Ta2Nb2CN [P3m1] by GGA-PBEsol (remark: without LO-TO splitting) → highest optical phonon frequency at Γ 653 cm⁻¹
K2Li4AsSb [Pmm2] by GGA-PBEsol (remark: without LO-TO splitting) → highest optical phonon frequency at Γ 433 cm⁻¹
K2Cd2OSe2 [C2/m], under biaxial strain of +3% in the (010) plane, other dimensions fixed by GGA-PBEsol (remark: without LO-TO splitting) → highest optical phonon frequency at Γ 532 cm⁻¹
Ni2InAuSn2 [P-4m2] by SevenNet-l3i5 (machine-learned potential) (remark: without LO-TO splitting) → highest optical phonon frequency at Γ 183 cm⁻¹
MgTlO6I [P312] by vdW-DF-cx (remark: without LO-TO splitting) → highest optical phonon frequency at Γ 614 cm⁻¹
Si2CN4 [Aea2], uniaxially strained by -1.2% along [100] by GFN1-xTB (tight binding) (remark: without LO-TO splitting) → highest optical phonon frequency at Γ 2266 cm⁻¹
WPtCd [P4/nmm], under biaxial strain of +3% in the (001) plane, other dimensions fixed by r²SCAN (remark: without LO-TO splitting) → highest optical phonon frequency at Γ 198 cm⁻¹
ordered HfSe1.5Te0.5 [P3m1], uniaxially strained by -2.25% along [1-100] by rVV10 (remark: without LO-TO splitting) → highest optical phonon frequency at Γ 213 cm⁻¹
Ge3PbC4 [Pm] by r²SCAN (remark: without LO-TO splitting) → highest optical phonon frequency at Γ 1093 cm⁻¹
Ti5Cu [Cmmm] by MACE-MPA-0 (machine-learned potential) (remark: doubtful: it relaxed to a cell whose proportions differ from the given one's by over 8%; without LO-TO splitting) → highest optical phonon frequency at Γ 206 cm⁻¹
Li5HF4 [R-3m], under biaxial strain of +3% in the (0001) plane, other dimensions fixed by r²SCAN (remark: without LO-TO splitting) → highest optical phonon frequency at Γ 1076 cm⁻¹
Mg2Cd2HgTe5 [Imm2], -0.8% (100) biaxial strain by r²SCAN (remark: without LO-TO splitting) → highest optical phonon frequency at Γ 256 cm⁻¹
MgMo2S4 [Fd-3m] by PET-MAD-S 1.6 (machine-learned potential) (remark: without LO-TO splitting) → highest optical phonon frequency at Γ 442 cm⁻¹
TaBrCl [P3m1] by DFT-LDA (remark: doubtful: the cells may be in different spin or electronic states, so their differences needn't come from the stated change; without LO-TO splitting) → highest optical phonon frequency at Γ 288 cm⁻¹
zirconium molybdate (ZrMo2O8) [Pmn2_1], uniaxially strained by +2% along [010] by r²SCAN (remark: without LO-TO splitting) → highest optical phonon frequency at Γ 1013 cm⁻¹
TiV4W [F-43m], -2% (001) biaxial strain by GGA-PBEsol (remark: without LO-TO splitting) → highest optical phonon frequency at Γ 412 cm⁻¹